Calculated properties

| crystal | space group | case | method | remark | result |
|---|---|---|---|---|---|
| yttrium chromate(V) | I41/amd | - | r²SCAN | - | theoretical energy band gap 0.0 eV |
| Na2UO3 | C2/m | (010)-oriented surface, 10.2 Å film | GGA-PBEsol | doubtful | theoretical energy band gap 0.0 eV |
| WMo | Cmme | - | MACE-MPA-0 (machine-learned potential) | - | mean atomic volume 16 Å^3/atom |
| Sc4PdNi2Ag | R-3m | neutral Sc-on-Pd antisite, 32-atom cell, from the pure elements | r²SCAN | - | ΔE_f 2.9 eV |
| NpSe | Fm-3m | (110) surface, 10.1 Å film | LDA | - | work function Φ 3.1 eV |
| Ca3PdIn3Sn2 | P-62m | (10-10)-oriented surface, 6.5 Å film | rev-vdW-DF2 | doubtful: it includes the strain energy of another functional's geometry | E_surf 0.8 J/m2 |
| zinc blende beryllium polonide | - | neutral point defect H_i, 32-atom cell | r²SCAN | - | maximum host-atom displacement Δr_max 0.020 Å |
| La3PSe2 | C2/m | neutral Se-on-P antisite, 36-atom cell | HSE | - | density of states N(E) averaged over approximately E_F ± 0.4 eV 0.380 states/eV per atom |